DFT results

crystal & case & theory & remark & Sm dopant segregation energy from the center of the film (negative favors segregation) [eV per Sm] \\
\hline
slab model of the tetragonal Hf$_{0.5}$Zr$_{0.5}$O$_2$ (101) surface (P42/nmc, free-standing, 6 cation layers) & indexed on a 3.6 × 3.6 × 5.2 Å cell, Hf and Zr in alternate planes, bare, doped with 2 Sm for Hf and 1 O vacancy per 45 Å² cell, dopants in the second cation layer & PBEsol on r2SCAN+rVV10 geometries & the same calculation in r2SCAN+rVV10 missed its lab check; the doped film is only metastable with the dopants in the middle; includes a rearrangement of a face with the dopants in the middle & -0.482 \\